Simulation summary

[r2SCAN] SnGaIr2Sr (P4/nmm, No. 129): calculated E_g = 0.00 eV
[r2SCAN] Ba2Ti3Ru4O18 (P21/c): calculated E_g = 0.62 eV